Computed values

According to ωB97M-V//ωB97X-D3(BJ), the electron-induced ion-pair dissociation of gaseous W(CO)<sub>3</sub>(PH<sub>3</sub>) into PH<sub>3</sub>⁺ and W(CO)<sub>3</sub>⁻ (remark: not checked against measurements) has a thermochemical threshold at 0 K of 9.69 eV. At the RPBE level, SiC (P6<sub>3</sub>mc) (4H polytype, in shear on (10-10) along [0001], other stresses relaxed) (remark: not checked against measurements; the crystal gives way abruptly) shows a shear strain (engineering) at peak stress of 29.8 %. At the ωB97M-V/SMD//B3LYP-D4 with 12 explicit outer waters level, the acid dissociation equilibrium [In(C<sub>2</sub>H<sub>8</sub>N<sub>2</sub>)(H<sub>2</sub>O)<sub>4</sub>]³⁺ ⇌ [In(C<sub>2</sub>H<sub>8</sub>N<sub>2</sub>)(OH)(H<sub>2</sub>O)<sub>3</sub>]²⁺ + H⁺ in water (ligand, in any protonation state: ethylenediamine) (remark: this method missed its lab check; the method's mean absolute error on like measurements is 1.6 log units) shows a pK_a at 25 °C of 4.2 and a standard molar Gibbs energy of reaction at 25 °C of 24.1 kJ/mol. According to r²SCAN, the (203) symmetric tilt grain boundary with tilt axis [010] in C11b MoSi<sub>2</sub> has a largest cavity radius, center to nearest nucleus of 2.14 angstrom. At the B2GP-PLYP-D3(BJ)//ωB97X-D3(BJ) level, the reaction BaH(g) → Ba(g) + H(g) (remark: not checked against measurements) shows a D_0 of 1.90 eV. At the a mean-field microkinetic model on RPBE//rev-vdW-DF2 (worse than guessing on published processes) level, thermal ALD of Mo on Mo(110) from MoO2(acac)2, then AlH3(N(CH3)3) (doses: 10 Pa for 2 s then 100 Pa for 10 s, with 5 s purges, acac: acetylacetonate) (remark: this model missed its lab check; the model has no sink for the precursor's carbon, so any that stays limits growth; saturation is unsure, as dense layers rebuild the surface; the cycles deposit an excess of the co-reactant's metal, with solid Al2O3 favoured; the co-reactant alone keeps depositing its own metal) shows a net growth per cycle of molybdenum at a deposition temperature of 100 °C of 0.00 atoms/nm², a net growth per cycle of molybdenum at a deposition temperature of 200 °C of 0.00 atoms/nm², a net growth per cycle of molybdenum at a deposition temperature of 300 °C of 0.00 atoms/nm² and a net growth per cycle of molybdenum at a deposition temperature of 400 °C of 0.00 atoms/nm². According to PBEsol ΔSCF on HSE06 geometries, an O atom (bonded to 1 H at 0.96 Å and 1 Si at 1.62 Å with an angle of 118°; 4.5 Å into the amorphous SiO2 from the interface) in a stack of SiO<sub>2</sub>/Si(111) interface (remark: atoms' shifts narrowly missed their lab check; one small model of the interface) has an oxygen 1s binding energy minus its average over the interior of the amorphous SiO<sub>2</sub> layer of 0.36 eV, an initial-state O 1s core-level shift with respect to the average line position inside the a-SiO<sub>2</sub> of 0.03 eV and a screening contribution to the O 1s binding energy shift relative to the average in the amorphous SiO<sub>2</sub> interior of 0.33 eV. According to rev-vdW-DF2, the reaction RuCp2* + O* → Ru(Cp)* + cyclo[CH(O)CHCHCHCH]* on Ru(10-11) (remark: this method puts whole depositions too far uphill) has a ΔE<sub>rxn</sub> (species adsorbed separately) of -1.79 eV. According to LAK with a full core hole on r2SCAN geometries, an O atom (neighbours Ga at 1.92 Å (which has 4 O), Zn at 2.03 Å (4 O), Zn at 2.07 Å (3 O), In at 2.12 Å (5 O); 2.48 Å from the defect) at an O vacancy (charge 0; the missing O was bonded to 2 In and 1 Zn; nearest metals Zn at 1.7 Å, In at 1.9 Å, In at 2.4 Å, Zn at 2.9 Å and Zn at 3.1 Å) in amorphous InGaZnO<sub>4</sub> generated with a cooling rate of 270 K/ps (remark: such values missed their lab check; a learned potential made the glass) has a defect-induced shift of the same atom's O K-edge onset of -0.55 eV and a defect-induced shift of the same atom's O K-edge absorption centroid of -0.27 eV. At the r2SCAN on HSE06 geometries level, a Si monovacancy in hafnon (HfSiO<sub>4</sub>) (charge -1, spin 1/2, about C1 symmetry, nucleus: Si with 4 O at 1.63 Å, 2.91 Å from the atom with the most spin) (remark: the isotropic part lacks core polarization) shows a ²⁹Si Fermi contact term of -0.14 MHz and a ²⁹Si anisotropic hyperfine parameter b (with A∥ = a + 2b) of -0.49 MHz. At the rev-vdW-DF2//r2SCAN+rVV10 level, the etch step (*O)3Sn(OH) + HF(g) → (*O)3SnF + H2O(g) (HF replacing OH; Sn in place of the reacting Si atom) on α-cristobalite SiO2(101) with 4.9 single silanols per nm² (1.63 nm² cell) (remark: r2SCAN+rVV10 missed its lab check on barriers; a higher saddle may lie on the way; the saddle covers only a later part of the step) shows an activation energy barrier with the start of the path taken as zero of 0.24 eV, a TS energy relative to isolated reactants of -0.63 eV and an overall activation energy (maximum energy rise from any state to any later state, desorption included) of 0.81 eV. At the LDA on r2SCAN+rVV10 geometries level, a free-standing (001) film of 6 cation layers cut from polar orthorhombic (Pca21) HfO2 (polar axis c, 1×2 cell, with 2 × (OH⁻ added on the positive face and H⁺ added on the negative face), doped with 1 La for Hf and 1 F for O per 52 Å² cell, dopants in the outermost cation layer at the polarization's negative face) (remark: the same calculation in r2SCAN+rVV10 missed its lab check) shows a seg. energy w.r.t. mid-film (negative means favorable) of -1.780 eV per La. At the RPBE ΔSCF on r2SCAN+rVV10 geometries level, a surface Co atom (bonded to 7 Si, and to Hf of the adsorbate; 0.6 Å below the adsorbate-free surface's top heavy atom; one of 3 alike) beside reacted HfCl4 (split into Cl3Hf (on Co and Si) and Cl (on Co and Si)) on clean CoSi<sub>2</sub>(111) surface with Si–Co–Si trilayer termination (coverage 0.91 per nm²) (remark: its lab check passed, but had no case like this; other products may be lower) shows a Co 2p3/2 relative binding energy (substrate line set to zero) of -0.12 eV. According to ωB97M-V//ωB97X-D3(BJ), the gas-phase dissociation AsO(OH)2⁻ → As(OH)2⁻ + O (remark: not checked against measurements) has an energy of dissociation at 0 K of 6.10 eV. According to transition-state theory on rev-vdW-DF2//r2SCAN+rVV10, the reaction [C3H4F3S]* + MoCl5 → Cl* + [C3H4F3S]MoCl4 at a full inhibitor layer of CF3C2H4SH (bound by CF3C2H4SH + OH* → C3H4SF3* + H2O; 2.7 per nm²), less one molecule per cell, on amorphous Al<sub>2</sub>O<sub>3</sub> surface with an OH density of 7.2 nm⁻² (1.11 nm² cell, gas at 10 Pa) (remark: not checked against measurements; from a constrained structure, not a true saddle; one patch of a glass that a learned potential made; the products lie above the transition state; the slab has a lower form; with estimated vibrations) has a log10(net TOF / s⁻¹) at 250 °C, without competing reactions of 4.1, a log10(net TOF / s⁻¹) at 400 °C, without competing reactions of 4.1 and a log10(net TOF / s⁻¹) at 550 °C, without competing reactions of 3.9. According to ωB97M-V/C-PCM//B3LYP-D4, the aqueous cleavage of the Ga-As bond of Ga(OH)2(H2O)-AsH2 (a cluster model of GaAs) by OH⁻ (3 further explicit waters, etchant at 1 mol/L, an alternative to the lowest path found, hydrolysis) (remark: this method missed its lab check; the metal has fewer neighbors than in many solids, so may react far more easily than its film; the metal may hold too few waters; ωB97M-V's barriers on metals are below measured ones) has a ΔG‡(25 °C, largest rise from reactants or any earlier minimum) of 140.3 kJ/mol.